Calculations on VLi$_4$I$_6$F (Cm, No. 8) with r2SCAN+U+rVV10 yield a m$_h$* (∥ b) of 1.1 mₑ, an effective hole mass along the crystallographic c axis of 1.5 mₑ and a m$_h$* (⊥ bc plane) of 4.1 mₑ.
Calculations on Cu$_6$Y$_2$Sr$_2$Ba$_2$O$_{13}$ (Fmm2, No. 42) with r2SCAN yield a m*$_h$,a of 0.46 mₑ and a m$_h$* (∥ b) of 0.48 mₑ.
Calculations on chalcopyrite CdSiP$_2$ with r2SCAN yield a hole effective mass in the ab plane of 0.56 mₑ and an effective hole mass along the crystallographic c axis of 0.33 mₑ. As measured, it has a hole mass of 0.7 m_e (chalcopyrite).
With r2SCAN, we obtain for Fe$_2$Ba$_2$OS$_2$F$_2$ (I4/mmm, No. 139) a hole effective mass in the ab plane of 3.9 mₑ.
Calculations on C$_7$H$_{10}$NO$_6$P (P$\bar{1}$, No. 2) with r2SCAN+rVV10 yield a hole effective mass at 14° from the a axis of 2.7 mₑ and a m$_h$* (17° from b*) of 10 mₑ.
Calculations on K2LiOCl (P4/mmm) with r2SCAN yield a hole effective mass in the ab plane of 1.8 mₑ and an effective hole mass along the crystallographic c axis of 3.7 mₑ.
With r2SCAN+U+rVV10, we obtain for KTlVCl₄ (I4mm) a hole effective mass in the ab plane of 5.3 mₑ.
With r2SCAN+rVV10, we obtain for Bi$_2$AlLiCs$_2$ (Ibam, No. 72) a m*$_h$,a of 0.44 mₑ, an effective hole mass along the crystallographic c axis of 0.74 mₑ and a m$_h$* (∥ b) of 4.3 mₑ.
With r2SCAN, we obtain for Be$_4$KSbO$_7$ (P6$_3$mc, No. 186) a hole effective mass in the ab plane of 7.5 mₑ and an effective hole mass along the crystallographic c axis of 2.2 mₑ.
With r2SCAN, we obtain for PtCs$_3$H$_5$ (P4/mbm, No. 127) a hole effective mass in the ab plane of 0.79 mₑ and an effective hole mass along the crystallographic c axis of 0.81 mₑ.
With r2SCAN, we obtain for CdSeO$_3$ (Pnma, No. 62) a m$_h$* (∥ b) of 2.3 mₑ, a m*$_h$,a of 3.4 mₑ and an effective hole mass along the crystallographic c axis of 4.1 mₑ.
With r2SCAN+rVV10, we obtain for Rb$_3$Fr$_5$H$_8$ (R$\bar{3}$m, No. 166) a hole effective mass in the ab plane of 0.81 mₑ and an effective hole mass along the crystallographic c axis of 0.75 mₑ.